corundum (aluminum(III) oxide), Fe_i, charge 0, spin 1, about S6 symmetry, nucleus: Al with 6 O at 1.87 to 2.05 Å and 1 Fe at 2.13 Å, 2.13 Å from the atom with the most spin, mean of 2 alike by DD-PBE0 on HSE06 geometries -> quadrupole coupling eQVzz/h of ²⁷Al -10.8 MHz, net spin on the atom (in its Voronoi cell) -0.032 electrons
wurtzite aluminium nitride (P63mc), Si_N, charge 0, spin 1/2, about C1 symmetry, nucleus: Al with 3 N at 1.88 to 1.89 Å and 1 Si at 2.25 Å, 2.25 Å from the atom with the most spin by DD-PBE0 on HSE06 geometries -> quadrupole coupling eQVzz/h of ²⁷Al 2.05 MHz, net spin on the atom (in its Voronoi cell) 0.002 electrons